Simulation summary

Within r²SCAN+rVV10, ScWCl6 (space group Fm-3m) is found to have a magnetisation of 0.00 T.

NiVO3 (space group P-1, no. 2) was studied in r²SCAN+U, where its magnetisation equals 0.00 T.

Within r2SCAN, CaFe2O4 (space group Cmcm) is found to have a magnetisation of 0.00 T and a lead of parallel spins over the best other order of -145.9 meV per magnetic atom.

Within r2SCAN, CoMnS2 (space group P3m1, no. 156) is found to have a magnetisation of 0.00 T and a lead of parallel spins over the best other order of -203 meV per magnetic atom.